DFT results

H_i near the SiO2/Si0.5Ge0.5(001) interface, Si0.5Ge0.5 strained to Si, 5.6 Å into the amorphous SiO2 from interface 1, bonded to 1 O at charge +1, bonded to 1 Si at charge -1; TASK (remark: one site in one model; one charge is only metastable; its depth differs with its charge; the same calculation in HSE06 missed its lab check); (+1/-1) charge transition level above the VBM of Si0.5Ge0.5 -0.02 eV; (0/-1) charge transition level above the VBM of Si0.5Ge0.5 -0.74 eV
H interstitial at the interface of coherently strained Si0.5Ge0.5 on Si(001), 4.2 Å into the Si0.5Ge0.5 from interface 1, bonded to 2 Si at charge +1, bonded to 1 Si at charge -1; HISS (remark: one site in one model; the same calculation in HSE06 missed its lab check); (+1/-1) charge transition level above the VBM of Si0.5Ge0.5 0.49 eV